Calculated properties

P replacing In near the interface of Al2O3 on In-terminated InP(001), 8.6 Å into the InP from interface 2, the lower cation-terminated (001) face of InP against Al2O3, at a site bonded to 4 P by DFT-HSE06 (remark: one site in one model; shallow levels aren't counted; a stable charge may be missing) => stable charge with the Fermi level at the VBM of InP 1 e, stable charge with the Fermi level at the CBM of InP 0.00 e